Compound  System  Theory  Remark  IR intensity per cell with the field normal to the surface [km/mol]
low-cristobalite SiO2(101) (single-silanol coverage: 4.9 nm⁻²)  band of the twist of CH2 bonded to C and O (the higher in wavenumber of 2 such; one mode per cell) at the reacting site after the step O-HfCl3* + glycol → O-HfCl2(OCH2CH2OH)* + HCl (earlier: HfCl4 binds at O-H and loses Cl as HCl), A_cell = 1.6 nm²  PBEsol  not checked against measurements; another conformer than in r2SCAN+rVV10; the product may have lower forms  4.4
clean Si(001)-2×1  band of the rock of AsH2 bonded to Si (one mode per cell) at the reacting site after the step AsH3(g) → AsH2* + H* (at the two atoms of one dimer (bare Si and bare Sn)), 2.4 nm² cell  rev-vdW-DF2  not checked against measurements; the product may have lower forms  2.7